First-principles data

compound	system	method	remark	stable charge with the Fermi level at the VBM of bixbyite In2O3 [e]	stable charge with the Fermi level at the CBM of bixbyite In2O3 [e]
O vacancy near the interface of amorphous Al2O3 on cubic bixbyite In2O3(001)	4.7 Å into the bixbyite In2O3 from interface 1, at a site bonded to 4 In	HSE06	one site in one model; shallow levels aren't counted	2	1